Q: What does LAK give for MgZnCd2Te2Se2 in Cm?
A: The directionally averaged hole effective mass (harmonic mean) is 0.333 m₀.

Q: What does r²SCAN give for Ba2Nb2O7 in C2/m?
A: The directionally averaged hole effective mass (harmonic mean) is 2.764 m₀.

Q: What does r²SCAN give for Mn3Pt2 in P4/mmm (+1% uniaxial deformation along [100]) (remark: not the ground state; doubtful)?
A: The E(ε) − E(0) is 0.679 meV atom⁻¹ and the stress along the uniaxial loading direction (positive for tension) is 1.346 GPa.

Task: estimate the PBEsol result for In2Ga2AsSbP2 in Pm (at 0.5 GPa).
Answer: cell volume per atom 25.1 A^3/atom

Task: estimate the HSE06 result for WPtCuZn in F-43m (remark: doubtful: the cell is unstable against strain in DFT).
Answer: compression modulus 215 GPa

Q: What does SevenNet-0+D3(BJ) (machine-learned potential) give for AgMg2InO4 in I-42m?
A: The Voigt–Reuss–Hill shear modulus is 23.12 GPa, the modulus of elasticity (Hill average) is 64.51 GPa, the C11 is 115.9 GPa, the C12 is 93.93 GPa, the C13 is 93.89 GPa and the C33 is 130.7 GPa.

Q: What does r²SCAN give for In4N2PAs in I-4 (+3% biaxial strain in the (001) plane)?
A: The cell volume per atom is 20.9 A^3/atom.

Q: What does PET-OMat-S (machine-learned potential) give for Y2PtAg in P4/mmm (remark: without LO-TO splitting)?
A: The ω_max(Γ) is 177 cm⁻¹.

Task: estimate the PBEsol result for AlNbO4 (aluminium niobate) in I-4m2 (-2% equibiaxial strain in (001)).
Answer: minimum optical phonon frequency ω_min at the Γ point (imaginary modes negative) 161.5 cm⁻¹

Q: What does PBEsol give for RbAs in Cmcm?
A: The theoretical band gap is 0.00 eV.

Task: estimate the PBEsol result for FrMnCl3 in P63/mmc (remark: not the ground state).
Answer: compression modulus 16 GPa

Task: estimate the PET-OMAD-S (machine-learned potential) result for TaNi2 in Immm.
Answer: minimum optical phonon frequency ω_min at the Γ point (imaginary modes negative) 169.3 cm⁻¹

Q: What does LDA give for CuGeP2 in I-42d?
A: The minimum optical phonon frequency ω_min at the Γ point (imaginary modes negative) is 99.44 cm⁻¹.

Task: estimate the HSE06 result for LaLuCu2O4 in P-3m1.
Answer: theoretical band gap 3.98 eV

Q: What does WC give for InGe in P4/mmm?
A: The density of states N(E) averaged over approximately EF ± 0.2 eV is 0.496 states/eV per atom and the average Fermi velocity is 11.85 10⁵ m/s.

Task: estimate the HSE03+SOC result for Ta2W2Cu in C2/m (on the lattice of Ta2W2Mo).
Answer: theoretical band gap 0.00 eV